Within ωB97X-D3(BJ), gaseous InI (name: indium monoiodide) is found to have a r(In-I) of 2.698 Å.

gaseous [InI]2 was studied in PBE0-D3(BJ), where its In-I bond length (central atom to ligand) equals 3.053 Å, its intrinsic atomic orbital charge on the central In equals 0.26 e, its QTAIM atomic charge q(In) at the central atom equals 0.61 e and its through-space distance between the two central atoms equals 4.316 Å.

gaseous InI3⁻ (doublet, anion of: indium triiodide) was studied in ωB97X-D3(BJ), where its In–I distance (center to ligand) equals 2.746 Å and its angle between two In–I bonds equals 108 deg.